Simulation summary

crystal, case, method, remark, vertical emission energy if radiative (hole capture at charge -2) [eV]
m-hafnia, "complex of substitutional Al on the Hf site and a missing O atom, O site with Hf coordination number 4 and average bond distance 2.20 Å, supercell moment 0 μB for charge -1, 1 μB for charge -2", r2SCAN, the pair isn't bound at some charges; one charge would lose its carrier to a band; the host also self-traps holes; such energies were too low in their lab check, 3.97